[HSE] rutile TiO2 (P42/mnm), interstitial H next to interstitial H, charge 0, spin 1, about C1 symmetry, nucleus: Ti with 6 O at 1.99 to 2.04 Å, 7.49 Å from the atom with the most spin: local spin population from Voronoi analysis = 0.711 electrons, Ns↑ − Ns↓ in the atom's PAW sphere = 0.006 electrons, atomic p spin population ρp (PAW sphere) = 0.006 electrons, d-projected spin magnetization within the atom's PAW sphere = 0.691 electrons
[r²SCAN on HSE06 geometries] zinc-blende GaAs (No. 216), iron interstitial (Feᵢ), charge +2, spin 2, about C3v symmetry, nucleus: Ga with 4 As at 2.44 to 2.51 Å, 5.12 Å from the atom with the most spin: local spin population from Voronoi analysis = -0.006 electrons
[HSE] 4H-SiC (P63mc), interstitial Ag, 4H polytype, charge 0, spin 1/2, about Cs symmetry, nucleus: Ag with 5 C at 2.00 to 2.44 Å and 5 Si at 2.15 to 2.46 Å, part of the defect, 2.15 Å from the atom with the most spin (remark: this charge is never the stable one): local spin population from Voronoi analysis = 0.016 electrons, Ns↑ − Ns↓ in the atom's PAW sphere = -0.001 electrons, atomic p spin population ρp (PAW sphere) = 0.005 electrons, d-projected spin magnetization within the atom's PAW sphere = 0.008 electrons
[HSE] cubic Y₂O₃, fluorine–fluorine complex (FO–FO), charge -1, spin 1/2, about C1 symmetry, nucleus: F with 4 Y at 2.34 to 2.49 Å and 1 F at 2.49 Å, part of the defect, 2.34 Å from the atom with the most spin: local spin population from Voronoi analysis = 0.002 electrons, atomic p spin population ρp (PAW sphere) = 0.001 electrons